Simulation summary

At the HSE level, platinum in an interstitial position in c-silicon (at the lowest point of the migration energy curve) (remark: the same calculation in r2SCAN missed its lab check) shows a P<sub>min</sub> (q = 0), lowest principal value of the elastic dipole tensor P<sub>ij</sub> (P > 0 for expansion) of 7.6 eV, an intermediate principal elastic dipole component, charge 0 (sign convention: positive = expansive) of 8.8 eV and a P<sub>1</sub> in the 0 charge state (elastic dipole principal values ordered P<sub>1</sub> ≥ P<sub>2</sub> ≥ P<sub>3</sub>, positive for dilatation of the crystal) of 8.8 eV.
According to LAK + Boltzmann transport with a constant mean free path, Ti2Cu (I4/mmm) (r2SCAN structure) (remark: not checked against measurements) has a transverse Lorentz-force magnetoresistance Δρ/ρ (mean over three axes, B × MFP = 100 T nm) of 0.58 %, a transverse Lorentz-force magnetoresistance Δρ/ρ (mean over three axes, B × MFP = 1000 T nm) of 24 %, an orbital Δρ/ρ (B ∥ I, three-axis average, Bℓ = 100 T nm) of 0.39 % and an orbital Δρ/ρ (B ∥ I, three-axis average, Bℓ = 1000 T nm) of 13 %.
According to harmonic transition-state theory on rev-vdW-DF2, the reaction Ni(Cp)* → Ni* + (Cp)* on Al/Ni-terminated NiAl(110) precovered with 12.8 Al per nm² (A = 0.94 nm²) (remark: this method missed its lab check on clean surfaces' barriers; the barrier may be too high, as the path starts above the reactants' lowest state; the saddle is mainly another motion than the bond's breaking) has a log10 of the forward rate constant in s⁻¹ at 200 °C of 3.0, a log10 of the forward rate constant in s⁻¹ at 300 °C of 4.8 and a log10 of the forward rate constant in s⁻¹ at 400 °C of 6.1.
At the r²SCAN level, a substitutional carbon impurity at the silicon site complexed with a nitrogen-site vacancy in beta-silicon nitride (charge +3, on the N site with 3 Si at 1.73 Å, atom: Si with 3 N at 1.65 to 1.66 Å, 2.4 Å from the defect) shows a QTAIM atomic charge of Si in the ground state of 2.96 e and a shift in the QTAIM atomic charge of Si from its value in the defect-free crystal of -0.12 e.